First-principles data

Q: What does derived from the RPA on formation and cohesion (on r2SCAN's orbitals) give for Y2HfH7 [P-3m1]?
A: The RPA formation energy per H atom is -0.84 eV.